DFT results

The reaction AlCl3 → AlCl2* + Cl* on bare Ru(0001) (1.01 nm² cell) was studied in r2SCAN+rVV10 (remark: this method missed its lab check on barriers), where its ETS − EIS, with the adsorbed state as initial state (IS) equals 0.03 eV and its transition-state energy relative to the separated reactants equals -2.62 eV.
The etch step (*O)2Si(OH)2 + HF(g) + HF(g) → (*O)2SiF(OH) + HF(g) + H2O(g) (HF replacing OH, with a second HF as the proton's relay) on hydroxylated α-quartz SiO2(0001) with 9.7 geminal silanols per nm² (1.44 nm² surface cell) was studied in ωB97M-V//r2SCAN+rVV10 with a CCSD(T) cluster correction (remark: r2SCAN+rVV10 missed its lab check on barriers), where its forward activation barrier starting from the adsorbed reactant equals 0.86 eV, its transition-state energy relative to the separated reactants equals 0.07 eV, its reverse activation energy from the adsorbed products equals 1.20 eV and its effective activation energy Ea,eff (largest uphill climb from any state to a later one, desorption included) equals 1.03 eV.
Within RPBE//r2SCAN+rVV10, the reaction SiH2Cl* + H* → SiH2* + HCl(g) (elimination from an adsorbed fragment; the group's Cl leaves with the other site's H, and its Si atom bonds to that site) at two neighbouring atoms of a step's edge (C-SiH2Cl and C-H) on 4H-SiC(0001) with bilayer-height steps and H termination away from the reaction site (2.62 nm² surface cell) (remark: not checked against measurements; a higher saddle may lie on the way; the reference surface relaxed to a lower form; the saddle covers only part of the step) is found to have an energy barrier of 3.13 eV and a reverse activation energy from the adsorbed products of 0.44 eV.
Within optB88-vdW//r2SCAN+rVV10, the reaction C4H9S* → C4H8 + SH* at a full inhibitor layer of butanethiol (bound by BuSH + OH* → C4H9S* + H2O; 5.6 per nm²) on Cu2O(100) with bridging OH at an areal density of 5.6/nm², standing in for copper's native oxide (1.43 nm² supercell) (remark: r2SCAN+rVV10 missed its lab check on layers' densities and losses) is found to have an energy barrier of 2.52 eV, an E_rxn, adsorbed final state of 0.89 eV, a ΔEr (gaseous product desorbed) of 1.53 eV and a desorption energy of the gaseous by-product of 0.64 eV.
The etch step CF4(g) → CF3 (on 3 Mo) + F (on 3 Mo) (CF4 breaking its C-F bond) on clean Mo(110) (1.12 nm² surface cell) was studied in RPBE//r2SCAN+rVV10 (remark: not checked against measurements), where its forward activation barrier starting from the adsorbed reactant equals 1.27 eV, its transition-state energy relative to the separated reactants equals 1.43 eV, its Eb,rev equals 2.44 eV and its overall barrier (largest rise from any state to a later one) equals 1.43 eV.
Within rev-vdW-DF2//r2SCAN+rVV10, the etch step CH3F(g) → CH3 (on 2 Cu) + F (on 2 Cu) (CH3F breaking its C-F bond) on clean Cu(100) (1.01 nm² surface cell) (remark: not checked against measurements) is found to have a forward activation barrier starting from the adsorbed reactant of 1.17 eV, a transition-state energy relative to the separated reactants of 0.99 eV, an Eb,rev of 1.63 eV and an overall barrier (largest rise from any state to a later one) of 1.17 eV.
The reaction SiH2Cl* → SiH2* + Cl* (decomposition of an adsorbed fragment; the group's Cl moves to a surface Si atom that is three or more bonds from its site, and its Si atom bonds to a surface Si atom that is two bonds from its site) at the two atoms of one dimer (Si-SiH2Cl and Si-Cl) on otherwise clean Si(001)-2×1, with one P atom in the nearest like top site that isn't bonded to the site (2.36 nm² cell) was studied in rev-vdW-DF2//r2SCAN+rVV10 (remark: r2SCAN+rVV10 missed its lab check on barriers; a state with two lone dangling bonds may have a lower, spin-polarized form), where its activation energy from the start of the reaction path equals 0.51 eV and its overall energy barrier (largest rise from any state to a later one) equals 0.51 eV.
Within RPBE//r2SCAN+rVV10, the etch step (*Si)2SiCl2 + HCl(g) → (*Si)SiCl3 + *SiH (HCl breaking the Si-Si back bond; once the site has reacted with 1 HCl) on Si(111), with one H on each top Si atom (1.15 nm² cell) (remark: r2SCAN+rVV10 missed its lab check on barriers) is found to have a forward activation barrier starting from the adsorbed reactant of 2.00 eV, a transition-state energy relative to the separated reactants of 2.02 eV and an Eb,rev of 2.05 eV.
The reaction PH3(g) → PH2* + H* (dissociative adsorption) at two neighbouring rebonded atoms at a step's foot (bare Ge and bare Ge) on 2×1-reconstructed Si(001) with rebonded SB steps, otherwise H-terminated (4.73 nm² surface cell) was studied in rev-vdW-DF2//r2SCAN+rVV10 (remark: r2SCAN+rVV10 missed its lab check on barriers), where its surface reaction barrier from the adsorbed reactant, E_act equals 0.28 eV, its transition-state energy relative to the separated reactants equals -0.72 eV and its energy barrier of the reverse step equals 1.13 eV.
Within rev-vdW-DF2//r2SCAN+rVV10, the reaction O-H* + Ru(PhEt)(Et-chd) → O-Ru(PhEt)(Et-chd·H)* (Ru(PhEt)(Et-chd) = (1-ethyl-1,4-cyclohexadiene)(ethylbenzene)ruthenium) on amorphous HfO2 surface with an OH density of 6.7 nm⁻² (1.19 nm² supercell) (remark: r2SCAN+rVV10 missed its lab check on barriers; a lower path may exist; a structure isn't fully relaxed; crowded by its periodic images; one patch of a glass that a learned potential made) is found to have an ETS − EIS, with the adsorbed state as initial state (IS) of 1.39 eV and a transition-state energy relative to the separated reactants of 0.24 eV.
Within HSE06-D3(BJ)//r2SCAN+rVV10, the reaction Hf(NMe2)4 → Hf(NMe2)3* + NMe2* (dissociative adsorption) on bare TiO2(101) (anatase) (1.16 nm² surface cell) (remark: r2SCAN+rVV10 missed its lab check on barriers; a higher saddle may lie on the way; a lower path may exist; crowded by its periodic images) is found to have a surface reaction barrier from the adsorbed reactant, E_act of 0.79 eV, a transition-state energy relative to the separated reactants of -3.04 eV, an energy barrier of the reverse step of 0.06 eV and an overall energy barrier (largest rise from any state to a later one) of 0.79 eV.
Within rev-vdW-DF2//r2SCAN+rVV10, the ligand transfer F* + Al(CH3)3 → CH3* + AlF(CH3)2, which hands CH3 to a top Si atom (originally bonded to 3 N and 1 F) on β-Si3N4(0001) surface terminated with 6.0 F and 6.0 NH per nm² (1.50 nm² surface cell) (remark: r2SCAN+rVV10 missed its lab check on barriers; a higher saddle may lie on the way) is found to have a forward activation barrier starting from the adsorbed reactant of 1.42 eV, a transition-state energy relative to the separated reactants of 0.84 eV, a reverse activation energy from the adsorbed products of 1.71 eV and an effective activation energy Ea,eff (largest uphill climb from any state to a later one, desorption included) of 1.42 eV.
Within HSE06-D3(BJ)//r2SCAN+rVV10, the reaction Sn (second layer) + Si (top layer) → Sn (top layer) + Si (second layer) (direct exchange between the top two layers; the two bonded atoms swap places directly, with no adatom or vacancy to help) on H-passivated Si(001)-(2×1) with −1.5% biaxial in-plane strain (2.29 nm² surface cell) (remark: not checked against measurements) is found to have an energy barrier of 3.18 eV and an energy barrier of the reverse step of 3.19 eV.
The reaction O-SiH2(NHtBu)* + H2O → O-SiH2(OH)* + tBuNH2 (co-reactant's ligand exchange; following O-H* + SiH2(NHtBu)2 → O-SiH2(NHtBu)* + tBuNH2; the grafted Si is bonded to one O of the surface) on amorphous InGaZnO4 surface with an OH density of 6.9 nm⁻² (1.16 nm² surface cell) was studied in RPBE//r2SCAN+rVV10 (remark: r2SCAN+rVV10 missed its lab check on barriers; one patch of a glass that a learned potential made), where its surface reaction barrier from the adsorbed reactant, E_act equals 0.60 eV, its transition-state energy relative to the separated reactants equals 0.44 eV, its reverse activation energy from the adsorbed products equals 0.70 eV and its maximum uphill energy along the full pathway through desorption, from any state to any later one equals 0.60 eV.
The reaction O-H* + InMe3 → O-InMe2* + CH4 (first ligand exchange) on α-Al2O3(0001), hydroxylated, 15.3 bridging OH groups/nm² (1.37 nm² surface cell) was studied in RPBE//r2SCAN+rVV10 (remark: r2SCAN+rVV10 missed its lab check on barriers), where its surface reaction barrier from the adsorbed reactant, E_act equals 1.23 eV, its transition-state energy relative to the separated reactants equals 1.26 eV and its reverse activation energy from the adsorbed products equals 1.75 eV.
The reaction H* + H* → H2(g) (recombinative desorption) at the two atoms of one dimer (Ge-H and Ge-H) on H-passivated Ge(001)-(2×1) with −1.5% biaxial in-plane strain (2.48 nm² surface cell) was studied in HSE06-D3(BJ)//r2SCAN+rVV10 (remark: r2SCAN+rVV10 missed its lab check on barriers), where its energy barrier equals 2.25 eV and its reverse activation energy from the adsorbed products equals 0.94 eV.